First-principles data

We ran PET-OMat-S (machine-learned potential) on Ba2NiO3F (space group P4/nmm) and found that its lowest optical phonon frequency at Γ (imaginary shown as negative) is 44.83 1/cm.
We ran vdW-DF2 on CuYS2 (space group P-4m2) and found that its lowest optical phonon frequency at Γ (imaginary shown as negative) is 47.71 1/cm.
When Y5FeAg4 (space group P4/mmm) is calculated with MACE-MPA-0 (machine-learned potential), the lowest optical phonon frequency at Γ (imaginary shown as negative) is 37.44 1/cm.
When SrAg4Zn (space group P-6m2) is calculated with HSE, the lowest optical phonon frequency at Γ (imaginary shown as negative) is 54.90 1/cm.
We ran GGA-PBEsol on Cs2FeSe2 (space group Ibam) and found that its lowest optical phonon frequency at Γ (imaginary shown as negative) is 39.53 1/cm.
We ran GGA-PBEsol on B1 InN ((001) in-plane biaxial strain of -2.4%, no out-of-plane cell relaxation) and found that its lowest optical phonon frequency at Γ (imaginary shown as negative) is 257.1 1/cm.
When BaPb2Te3 (space group P-3m1) is calculated with GGA-PBEsol, the lowest optical phonon frequency at Γ (imaginary shown as negative) is 41.31 1/cm.
We ran GGA-PBEsol on Y3Fe3Sn (space group Cmcm) and found that its lowest optical phonon frequency at Γ (imaginary shown as negative) is 60.77 1/cm.